Calculated properties

- K2Ti2F9 [P1]: r²SCAN+U total magnetic moment per atom 0.08 μB/atom
- Pd3Zn4 [R-3m]: DFT-r2SCAN total magnetic moment per atom 0.00 μB/atom
- CsZn2AlTe4 [Ama2]: DFT-r2SCAN total magnetic moment per atom 0.00 μB/atom
- WBe2 [Fd-3m]: DFT-PBE total magnetic moment per atom 0.00 μB/atom
- LaRhPtSi [Cmcm]: DFT-r2SCAN total magnetic moment per atom 0.00 μB/atom
- Ca2FeIrO6 double perovskite: r²SCAN+rVV10 total magnetic moment per atom 0.00 μB/atom
- Mn3Cd3As2Te3 [Imm2]: r²SCAN+rVV10 (remark: the magnetic order is undecided) total magnetic moment per atom 0.45 μB/atom
- Rb2SrCaF6 [Fm-3m]: DFT-PBE total magnetic moment per atom 0.00 μB/atom
- Mg3Cu4Be5 [P1]: DFT-r2SCAN total magnetic moment per atom 0.00 μB/atom
- K2FeAuF6 [I4/mmm]: r²SCAN+U total magnetic moment per atom 0.00 μB/atom
- BaMo3Sb3 [P63/m]: DFT-r2SCAN total magnetic moment per atom 0.00 μB/atom
- Fe3GeO6 [R3]: r²SCAN+rVV10 (remark: the magnetic order is undecided) total magnetic moment per atom 0.00 μB/atom
- C4O2N4S2 [C2/m]: r²SCAN+D4 total magnetic moment per atom 0.00 μB/atom
- Nb6Co8Be8Al7 [Fm-3m]: DFT-PBEsol total magnetic moment per atom 0.00 μB/atom
- CaSiN2 [P212121]: DFT-r2SCAN total magnetic moment per atom 0.00 μB/atom
- Na2MnGeO4 [Pc]: r²SCAN+U total magnetic moment per atom 0.00 μB/atom
- CoI2 [Pna21]: r²SCAN+U+rVV10 total magnetic moment per atom 0.00 μB/atom
- In2Te3 [Cc]: r²SCAN+rVV10 total magnetic moment per atom 0.00 μB/atom
- cubic Ca2Sn: DFT-r2SCAN total magnetic moment per atom 0.00 μB/atom
- KTa2NbO8 [Cmcm]: r²SCAN+rVV10 total magnetic moment per atom 0.00 μB/atom
- BaIn2Te4 [P4/nbm]: DFT-r2SCAN total magnetic moment per atom 0.00 μB/atom
- YMgSi [Pnma]: DFT-r2SCAN total magnetic moment per atom 0.16 μB/atom
- AgAuTcI6 [R3]: r²SCAN+rVV10 total magnetic moment per atom 0.00 μB/atom
- CuMnO3 [Cmc21]: DFT-r2SCAN total magnetic moment per atom 0.00 μB/atom
- CdMnO2 [P3m1]: r²SCAN+U total magnetic moment per atom 0.00 μB/atom
- Cs2Ti2O5 [C2/m]: HSEsol total magnetic moment per atom 0.00 μB/atom
- MgS2 [R-3m]: HSEsol total magnetic moment per atom 0.00 μB/atom
- CaBePH [P3m1]: DFT-r2SCAN total magnetic moment per atom 0.00 μB/atom
- KCd4Bi3 [R-3m]: DFT-r2SCAN total magnetic moment per atom 0.00 μB/atom
- Rh3Te2 [Cmcm]: DFT-r2SCAN total magnetic moment per atom 0.00 μB/atom
- Rb5TlO4 [P21/m]: DFT-r2SCAN total magnetic moment per atom 0.00 μB/atom
- SrCrO4 [P6222]: DFT-r2SCAN total magnetic moment per atom 0.00 μB/atom